First-principles data

Formula & Space group & Theory & Result \\
\hline
tetragonal Cu$_{2}$GeTe$_{4}$ & I$\bar{4}$2m, #121 & r2SCAN+rVV10 & interband ε2 (3 eV) 8.0; interband ε2 (5 eV) 10 \\
LaSnSb2 & C2221 & r2SCAN+rVV10 & interband ε2 (0.5 eV) 65; interband ε2 (0.75 eV) 29; interband ε2 (1 eV) 18; interband ε2 (1.25 eV) 18; interband ε2 (1.5 eV) 22; interband ε2 (2 eV) 24 \\
orthorhombic Ga$_{2}$Ni$_{5}$La & Immm, #71 & r²SCAN & interband ε2 (3 eV) 11; interband ε2 (5 eV) 6.8 \\
tetragonal Zn$_{5}$AuCu$_{4}$ & P4/mmm, #123 & r²SCAN & interband ε2 (0.5 eV) 62; interband ε2 (0.75 eV) 23; interband ε2 (1 eV) 9.8; interband ε2 (1.25 eV) 3.9; interband ε2 (1.5 eV) 2.6; interband ε2 (2 eV) 1.4 \\
Sr2UNpN6 & C2/m & r²SCAN & interband ε2 (3 eV) 5.7; interband ε2 (5 eV) 7.7 \\
Sc2Rh2Zn & C2/c & r²SCAN & interband ε2 (0.5 eV) 58; interband ε2 (0.75 eV) 41; interband ε2 (1 eV) 32; interband ε2 (1.25 eV) 26; interband ε2 (1.5 eV) 21; interband ε2 (2 eV) 19 \\
orthorhombic Zr$_{3}$Sc & Pmmn, #59 & r²SCAN & interband ε2 (0.5 eV) 56; interband ε2 (0.75 eV) 52; interband ε2 (1 eV) 45; interband ε2 (1.25 eV) 35; interband ε2 (1.5 eV) 29; interband ε2 (2 eV) 27 \\
tetragonal Ag$_{2}$Pd$_{9}$Hf & P4/mmm, #123 & r²SCAN & interband ε2 (3 eV) 12; interband ε2 (5 eV) 7.0 \\
Mg5Zn24 & I-43m & r²SCAN & interband ε2 (3 eV) 10; interband ε2 (5 eV) 1.9 \\
trigonal Sn$_{6}$Pt$_{2}$Pd & P$\bar{3}$m1, #164 & r²SCAN & interband ε2 (3 eV) 12; interband ε2 (5 eV) 7.5 \\
rhombohedral AlNi$_{4}$Si$_{3}$ & R3, #146 & r²SCAN & interband ε2 (3 eV) 12; interband ε2 (5 eV) 11 \\
rhombohedral Al$_{2}$Cu$_{4}$MgLa & R$\bar{3}$m, #166 & r²SCAN & interband ε2 (3 eV) 14; interband ε2 (5 eV) 5.4 \\
rhombohedral Ga$_{4}$Rh$_{3}$ & R$\bar{3}$m, #166 & r²SCAN & interband ε2 (0.5 eV) 45; interband ε2 (0.75 eV) 31; interband ε2 (1 eV) 19; interband ε2 (1.25 eV) 13; interband ε2 (1.5 eV) 19; interband ε2 (2 eV) 19 \\
tetragonal PdMoTa$_{6}$ & I4/mmm, #139 & r²SCAN & interband ε2 (0.5 eV) 99; interband ε2 (0.75 eV) 67; interband ε2 (1 eV) 56; interband ε2 (1.25 eV) 46; interband ε2 (1.5 eV) 36; interband ε2 (2 eV) 26 \\
rhombohedral AgPd$_{3}$K$_{2}$ & R$\bar{3}$m, #166 & r²SCAN & interband ε2 (0.5 eV) 12; interband ε2 (0.75 eV) 8.1; interband ε2 (1 eV) 9.0; interband ε2 (1.25 eV) 14; interband ε2 (1.5 eV) 20; interband ε2 (2 eV) 15 \\
tetragonal Al$_{4}$Ag & I4/mmm, #139 & r²SCAN & interband ε2 (3 eV) 9.8; interband ε2 (5 eV) 1.8 \\